Simulation summary

compound, symmetry, case, theory, result
chalcopyrite CuGaSe2, -, "+1.6% (001) biaxial strain, out-of-plane dimension fixed", PET-OMAD-S (machine-learned potential), lowest optical phonon at the zone centre (negative if imaginary) 63.32 cm⁻¹
GaAl2Sb2As, "P3m1, trigonal", -, r²SCAN, lowest optical phonon at the zone centre (negative if imaginary) 50.94 cm⁻¹
SnPbS2, P4/nmm, on the lattice of SnPbSe2, PET-OMAD-S (machine-learned potential), lowest optical phonon at the zone centre (negative if imaginary) -95.74 cm⁻¹
Ni6MgAlC2, P4/mmm, -, MACE-MPA-0 (machine-learned potential), lowest optical phonon at the zone centre (negative if imaginary) 37.78 cm⁻¹
3R-MoSe2, -, +1.5% isotropic strain within the (0001) plane, rev-vdW-DF2, lowest optical phonon at the zone centre (negative if imaginary) 161.0 cm⁻¹
Fe-Ni compound Fe4Ni, "I4/mmm, tetragonal", -, PET-OMat-S (machine-learned potential), lowest optical phonon at the zone centre (negative if imaginary) 88.79 cm⁻¹
GaAl2, P-3m1, -, GGA-PBE, lowest optical phonon at the zone centre (negative if imaginary) 61.58 cm⁻¹
ScAlN2, C2/m, -, GGA-PBEsol, lowest optical phonon at the zone centre (negative if imaginary) 212.8 cm⁻¹; mean electronic relative permittivity 8.171; long-wavelength refractive index (mean over directions) 2.858